Computed values

* amorphous InGaZnO4 of low density (4.75 g/cm³), O atom (bonded to 1 In, 1 Ga and 1 Zn; 3.31 Å from the defect) at an O vacancy with one H 4.3 Å away (charge +1; as H on metal; the missing O was bonded to 2 In and 1 Ga; the metals nearest to the vacant site are Ga at 1.9 Å, In at 2.4 Å, In at 2.9 Å, Zn at 3.3 Å and Zn at 4.0 Å): r²SCAN (remark: not checked against measurements; a learned potential made the glass; without the cell's charged background, about 0.2 eV higher per unit of positive charge; with the core hole its sign may differ) initial-state ΔBE(O 1s) vs. the O mean in the defect-free film 0.27 eV, O 1s BE shift (initial state only, same atom, defective minus pristine) 0.01 eV
* reaction 3 Mo((CH3)3CN)2(N(CH3)2)2(g) + SiHCl3(g) → Mo3Si(s) + 6 CH3C(CH2)CH3(g) + 6 CH3NCH2(g) + 5 H2(g) + 3 N2(g) + 3 HCl(g): ωB97M-V with measured sublimation enthalpies and rev-vdW-DF2's formation energy of the solid (remark: this method missed its lab check) change in enthalpy on reaction, ΔH, at 298 K 6.04 eV
* gallium arsenide (GaAs), Mn dopant on a Ga site (MnGa), charge -1, spin 5/2, about Td symmetry, nucleus: Ga with 4 As at 2.42 to 2.47 Å, 4.02 Å from the atom with the most spin, mean of 12 alike: r2SCAN on HSE06 geometries (remark: the isotropic part lacks core polarization; in a test radical the isotropic part was over 25% off the all-electron value) gallium-69 contact hyperfine constant 15.5 MHz, axial hyperfine coupling constant b of ⁶⁹Ga (with A∥ = a + 2b) 0.66 MHz
* Re (P63/mmc), free-standing 0.89 nm thick (0001) film, 4 atomic layers: PBEsol on rescaled r2SCAN geometries (remark: this method missed its lab check on elements' work functions) electron work function 5.17 eV
* SiC (P6_3mc, #186), cleavage fracture on (10-10) planes, wurtzite structure, cut between atomic planes 1.77 Å apart, with Si and C outermost on both sides: r2SCAN+rVV10 on r2SCAN geometries (remark: not checked against measurements) relaxed work of separation W_sep in the 1×1 surface cell (both surfaces combined) 5.69 J/m2, ideal work of separation W_sep to create two unrelaxed surfaces 7.17 J/m2, rigid-block cohesive strength estimated at the separation of maximum traction in r2SCAN 55.5 GPa
* aluminum nitride (AlN), Mg–Ti defect pair (MgAl–TiAl), charge 0: r²SCAN (remark: such values missed their lab check) initial-state N 1s core-level shift ΔEB with respect to the perfect crystal for the atom at 1.2 Å from the defect centre 0.24 eV, initial-state N 1s core-level shift ΔEB with respect to the perfect crystal for the atom at 2.0 Å from the defect centre 0.52 eV, average change in nitrogen 1s binding energy from its perfect-crystal value for 2 atoms 2.6 Å from the defect center (initial-state approximation) -0.73 eV, average change in nitrogen 1s binding energy from its perfect-crystal value for 2 atoms 3.0 Å from the defect center (initial-state approximation) 0.57 eV, initial-state N 1s core-level shift ΔEB with respect to the perfect crystal for the atom at 3.4 Å from the defect centre -0.66 eV, initial-state N 1s core-level shift ΔEB with respect to the perfect crystal for the atom at 4.4 Å from the defect centre 0.31 eV
* bare Ta(110), ordered monolayer of the carboxylic acid C13H10O2 (R-COOH → RCOO* + ½ H2, R = biphenyl-4-yl), 3.72 molecules per nm², 2 per cell: BEEF-vdW on rev-vdW-DF2 geometries (remark: this kind of calculation missed its lab check; such changes were mostly too negative; a carboxylate has bent over, and binds through its carbon too) coating-induced work function change -1.17 eV
* unsupported ML h-BN, one impact of a neutral 25 eV H atom, incident along the normal, aimed at a point 0.1 Å from the highest B atom, on a line that passes 0.10 Å from B at the top and 1.38 Å from N at the top, slab at 0 K, depths below the host's highest atom, negative above it: r2SCAN molecular dynamics (remark: one trajectory, not a mean) projectile nearest-neighbour distance after 0.1 fs 2.81 angstrom, projectile nearest-neighbour distance after 1 fs 2.18 angstrom, projectile nearest-neighbour distance after 2 fs 1.55 angstrom, projectile nearest-neighbour distance after 2.9 fs 0.93 angstrom, projectile nearest-neighbour distance after 3.8 fs 0.54 angstrom, projectile nearest-neighbour distance after 4.6 fs 0.85 angstrom
* the aqueous cleavage of the Zr-O bond of Zr(OH)F2-OZr(OH)3 (a cluster model of ZrO2) by acid hydrolysis with H3O⁺, 3 further explicit waters, etchant at 1 mol/L, hydrolysis: ωB97M-V/SMD//B3LYP-D4 (remark: this method missed its lab check; the change with temperature is unreliable; the metal has fewer neighbors than in many solids, so may react far more easily than its film; the metal may hold too few waters; ωB97M-V's barriers on metals are below measured ones; forms with a further bridge, which can be much lower, were left out) largest free energy barrier at 80 °C measured from the reactants or any preceding minimum 57.8 kJ/mol, common logarithm of the transition-state theory (TST) rate per bond per second in 1 molar etchant at 80 °C 4.3, largest free energy barrier at 160 °C measured from the reactants or any preceding minimum 59.0 kJ/mol, common logarithm of the transition-state theory (TST) rate per bond per second in 1 molar etchant at 160 °C 5.8
* amorphous Ga-Zn-O with Ga:Zn = 2:1, O atom (bonded to 3 Ga; 2.20 Å from the defect) at an O vacancy holding two H (charge +2; as one H on metal and a hydroxyl; the missing O was bonded to 2 Ga and 1 Zn; nearest metals Zn at 1.7 Å, Ga at 1.8 Å, Ga at 3.1 Å, Ga at 3.3 Å and Ga at 3.3 Å): LAK on r2SCAN geometries (remark: such values missed their lab check; a learned potential made the glass; includes a lasting rearrangement of the glass) ¹⁷O quadrupolar coupling constant C_Q 4.94 MHz
* (101) face of alpha-cristobalite SiO2 carrying 4.9 hydroxyls per square nanometre as single silanols, C atom (in a molecule with no bond to the surface; bonded to 3 H and C; one of 2 alike) of intact adsorbed SiMe3(NEt2), coverage 0.61 per nm²: HSE06 ΔSCF on r2SCAN+rVV10 geometries (remark: not checked against measurements) core-level C 1s binding-energy shift (relative to C bonded to 3 H and C in gaseous SiMe3(NEt2)) -0.03 eV
* Mo(110)/a-Al2O3/Mo(110) stack with 6.2 extra O atoms per nm², Mo atom (bonded to 1 O at 2.13 Å, 1 B at 2.17 Å and 8 Mo at 2.46 to 3.01 Å; bonded to the added B; 0.3 Å into the electrode from the electrode's outer plane) at interstitial B (1.2 Å outside the electrode's outer plane) in a stack: r2SCAN ΔSCF (remark: atoms' shifts narrowly missed their lab check; one small model of the interface; the stack has a lower, rebuilt form; includes a wider rearrangement of the stack; atoms move off their sites) Mo 3d binding energy shift with respect to the same atom without the defect -0.58 eV